Calculated properties

amorphous SiO2 with 4.1 Si-CH3 per nm², recoil ejection of Si(CH3)2 from the surface, outward momentum normal to the surface imparted to the entire Si(CH₃)₂ moiety, attached via 2 Si–O bonds with its Si lying 2.64 Å beneath the topmost atom, 1.45 nm² simulation cell, 0 K / DFT (r2SCAN) (remark: not checked against measurements; a learned potential made the glass) / energy to remove a neutral Si(CH₃)₂ fragment to infinity without any relaxation: 11.09 eV
antipolar orthorhombic (Pbca) Hf0.5Zr0.5O2 with Mg on 3.12% of the cation sites and compensating vacancies on 1.56% of the O sites, clamped to the polar phase's (111) plane at +1% biaxial strain, in its own lowest orientation, one quasi-random Zr16Hf15MgO63 cell / r2SCAN+rVV10 / effective number of nearest neighbors of Mg: 5.9 / mean bond length around Mg: 2.144 Å / effective number of nearest neighbors of Hf: 6.7 / mean bond length around Hf: 2.136 Å / effective number of nearest neighbors of Zr: 6.8 / mean bond length around Zr: 2.157 Å
adsorbed SiF₃ on Si-terminated tetragonal WSi₂(112) / rev-vdW-DF2 / net atoms-in-molecules (AIM) charge of the adsorbate: -0.30 e / ΔΦ (after minus before adsorption) at one adsorbate per 1.24 nm²: 0.51 eV / highest harmonic vibrational frequency of the adsorbate: 897 cm-1
surface-hydroxylated m-HfO₂(1̄11) (2.3 OH_t and 2.3 OH_br per nm²), C atom (in C3H8HfN; bonded to 3 H and N) of the adsorbed product of the step O-H* + (O)2Hf(NEtMe)2* → (O)3Hf(NEtMe)* + HNEtMe (earlier: Hf(NEtMe)4 binds at O-H and loses NEtMe as HNEtMe, then the grafted group loses NEtMe as HNEtMe to another O-H), areal coverage of 0.76 per square nanometer / PBEsol ΔSCF on r2SCAN+rVV10 geometries (remark: not checked against measurements; the product may have lower forms) / C 1s CLS (reference: C bound to 3 H and 1 N in gas-phase TEMAHf): 0.00 eV
reaction Ru(dmpd)2* → Ru(CH3C(CH2)CHC(CH2)CH2)(dmpd)* + H* on Ru(10-15), dmpd: 2,4-dimethylpentadienyl / RPBE//rev-vdW-DF2 / transition-state energy relative to the adsorbed reactant: 0.60 eV / ETS relative to the gas-phase reactant: -0.67 eV
β-Si3N4 (space group P63/m), interstitial H next to interstitial H, in its lowest form at each charge / hybrid DFT (HSE06) (remark: the pair may not be bound; not checked against measurements) / (0/2-) thermodynamic transition level above the valence band edge: 5.04 eV / pressure derivative of the (0/-2) level position above the valence-band maximum: 21 meV/GPa / pressure dependence of the (0/-2) level depth below EC, d(EC − ET)/dP: -8 meV/GPa
isolated neutral Al–Sc atom pair, lowest state found, a positive value means Sc is the positive end of the dipole / scalar-relativistic r2SCAN / dipole at 1.6 Å internuclear separation: 5.81 D / dipole at 1.8 Å internuclear separation: 1.38 D / dipole at 2 Å internuclear separation: 2.07 D / dipole at 2.2 Å internuclear separation: 3.06 D / dipole at 2.4 Å internuclear separation: 1.51 D
Si(001)-2×1 with H background coverage around the reaction site and one Ga atom just beneath that site, reaction Cl* + H* → HCl(g) (recombinative desorption) at the two atoms of one dimer (Si-Cl and Si-H), 2.36 nm² simulation cell / r2SCAN+rVV10 (remark: not checked against measurements) / energy of reaction to the separated products: 2.33 eV / reaction energy, final state = products on the surface before desorption: 2.14 eV / ΔE_des of the gaseous product: 0.19 eV
PbTiO₃ (perovskite), (001) film at +3% biaxial strain, space group Pmc21 / DFT (PBEsol) (remark: not checked against measurements; functionals give different space groups) / softest optical mode frequency at Γ (20 atoms per cell, LO-TO splitting not included): 27 cm-1 / highest Γ-point optical phonon frequency (20-atom cell, without LO-TO splitting): 789 cm-1
organosilicate glass (SiCOH) with one methyl group to three Si (modelled as Si30C10O55H30), reaction Si-CH3 + HF → Si-F + CH4 of one molecule with one Si-CH3 bond, at one 1.84 Å bond picked for a low transition state, with the attacked Si bonded to 3 O and 1 C, and the leaving C to 3 H and 1 Si at angles of 110°, 111° and 112° to the bond / r2SCAN+rVV10 (remark: not checked against measurements; the glass is a bond-switching model) / reactant complex energy with respect to the isolated molecule and the empty glass: -0.42 eV
Hf adatom on a free-standing GaS monolayer containing a single top-layer S vacancy / r2SCAN+rVV10 (remark: not checked against measurements; assumes that the spin changes freely; leaving the opening costs more) / ΔE‡ for passage through the sheet from the most stable site: 3.90 eV
alpha-Al₂O₃, substitutional Os impurity at the Al site (OsAl), spin magnetic moments of 1 and 2 μB in charge states -4 and -5, respectively, metastable in charge state -4 / HISS (remark: one charge is never the lowest (negative U); the same atoms are lower as another defect; an unsure charge correction; such values missed their lab check) / Franck-Condon photoionization energy for electron release from charge -5: 4.00 eV / photon energy of vertical emission on hole capture at charge -5, if radiative: 5.44 eV